Computed values

We ran HSE06 ΔSCF on r2SCAN+rVV10 geometries on a C atom (in C2H2; bonded to H and C, and to O of the surface) of reacted C2H2 (inserted into a surface Si-O bond) on non-crystalline SiO2 carrying 4.1 OH per nm² of surface (coverage 0.69 per nm²) (remark: its lab check passed, but had no case like this; one small patch, and a learned potential made the glass; the surface is metastable, as it has a lower form; other products may be lower) and found that its C 1s XPS peak position on a binding-energy scale zeroed at the adsorbate-free surface's vacuum level and calibrated with one measured line is 292.65 eV.

When the reaction cyclo[C(CHCH3)CHCH(O)CHCH]* + O* → cyclo[C(CCH3)CHCH(O)CHCH]* + OH* on Ru(10-11) is calculated with harmonic transition-state theory on r2SCAN+rVV10//rev-vdW-DF2 (remark: the same calculation in rev-vdW-DF2 missed its lab check on barriers; a lower path, on which other bonds change too, may exist), the log10 of the forward rate constant in s⁻¹ at 200 °C, per site at unit coverages is -1.5, the log10 of the forward rate constant in s⁻¹ at 300 °C, per site at unit coverages is 1.1, the log10 of the forward rate constant in s⁻¹ at 400 °C, per site at unit coverages is 2.9 and the lg(k_rev/s⁻¹) at 300 °C, site-normalised, unit coverages is 3.4.

We ran PBEsol on r2SCAN geometries on an additional Cu atom dissolved in a-SiC:H (42% H) (charge 0, mean over cells' lowest sites) (remark: not checked against measurements; the glass is a bond-switching model) and found that its insertion energy relative to bulk Cu is 1.77 eV and its incorporation energy relative to an isolated Cu atom is -2.31 eV.

We ran RPBE ΔSCF on r2SCAN+rVV10 geometries on a Cl atom (bonded to 3 Co of the surface) of reacted SiHCl3 (split into Cl2Si (on Co), H (on Co) and Cl (on Co)) on clean Co(0001) (coverage 1.19 per nm²) (remark: not checked against measurements; other products may be lower) and found that its Cl 2p3/2 BE shift (after adding the work function of the surface without adsorbates, reference: Cl attached to Si in SiHCl3 vapor) is -3.08 eV.

We ran ωB97M-V/SMD//B3LYP-D4 with 12 explicit outer waters on the aqueous speciation reaction [Pt(OH)4(H2O)2] + Cl⁻ + H⁺ = [PtCl(OH)3(H2O)2] + H2O (remark: not checked against measurements, and ωB97M-V/SMD's mean absolute error on binding constants is 1.8 log units) and found that its log K at 25 °C is 6.5 and its ΔrG⦵(25 °C) is -37.1 kJ/mol.

We ran harmonic transition-state theory on RPBE//rev-vdW-DF2 on the reaction SiH3Br* → SiH2Br* + H* on Mo(111) (remark: it probably has a faster way to split) and found that its log₁₀ of the forward rate constant kf (s⁻¹) at 200 °C is 12.8, its log₁₀ of the forward rate constant kf (s⁻¹) at 300 °C is 12.8, its log₁₀ of the forward rate constant kf (s⁻¹) at 400 °C is 12.9, its lg(k_rev/s⁻¹) at 300 °C, site-normalised, unit coverages is 6.6 and its log10 of the reaction probability per incident gas molecule at 300 °C is 0.0.

When an isolated 0.76 nm thick (100) slab of cubic metallic rhodium (#225) (4 atomic layers, with 6.9 N atoms/nm² adsorbed in an ordered layer on the top face, 300 K, current along [001]) is calculated with r2SCAN (remark: not checked against measurements), the width-normalized ballistic conductance is 13.3 G₀/nm, the ballistic Landauer conductance per cross-sectional area G/A is 1.36 ×10¹⁵ S/m², the (G_bal/A)/(G_bal/A)_bulk is 0.571 and the σ/σ_bulk (same constant τ) is 0.339.

When aqueous [Ge(HO2)(OH)5]²⁻ (octahedral, singlet, ligand bound by 1 O, protonated at O; ligand, in any protonation state: peroxide) is calculated with B3LYP-D4/C-PCM with 12 explicit outer waters, the mean length of the bonds between Ge and ligand O is 2.028 Å, the mean bond length ⟨Ge–OH⟩ is 1.899 Å, the number of hydrogen bonds accepted from the solute by outer-shell water molecules is 3 and the number of H-bonds accepted by the solute from the outer waters is 10.